Benchmark for HfBe13 (Fm-3c)

Density
- calculated, DFT-r2SCAN: 3.99 g/cm³
- measured: 3.93 g/cm³ (cubic, theoretical density)
- measured: 3.92 g/cm³ (X-ray density)